Computed values

GGA-PBE predicts that MnNiAg2 in P4/mmm has a heat of formation of 0.26 eV atom⁻¹.
GGA-PBE gives monoclinic W₃Zr₂Si₄ in C2/m (remark: doubtful: it includes the strain energy of another functional's geometry) a heat of formation of -0.01 eV atom⁻¹.
GGA-PBE predicts that Zn2SeTe in P-4m2 has a heat of formation of -0.58 eV atom⁻¹.
revPBE predicts that tetragonal SnBi₂S₂Te₂ in I4̄m2 (remark: doubtful: it includes the strain energy of another functional's geometry) has a heat of formation of -0.10 eV atom⁻¹.
GGA-PBEsol gives orthorhombic TaVW₂ in Pmmm a heat of formation of -0.06 eV atom⁻¹.
DFT-LDA predicts that CoPtGeSi in Pmn21 has a heat of formation of -0.55 eV atom⁻¹.
r²SCAN predicts that hexagonal Sn₃ReS₈ in P6̄m2 (remark: doubtful: it includes the strain energy of another functional's geometry) has a heat of formation of -0.17 eV atom⁻¹.
MS2 gives wurtzite indium mononitride in P6₃mc a heat of formation of 0.05 eV atom⁻¹. In experiments on it, the formation enthalpy is -21 kJ/mol (wurtzite, 298 K).
GGA-PBE predicts that tetragonal BaInP in I4₁md (remark: doubtful: it includes the strain energy of another functional's geometry) has a heat of formation of -0.60 eV atom⁻¹.
r²SCAN gives orthorhombic CdBeZn₂Se₂Te₂ in Cmm2 a heat of formation of -0.63 eV atom⁻¹.
DFT-LDA gives orthorhombic SbNbSe₄ in Cmmm a heat of formation of -0.29 eV atom⁻¹.
GGA-PBEsol gives NiCuSn2 in P-3m1 a heat of formation of -0.19 eV atom⁻¹.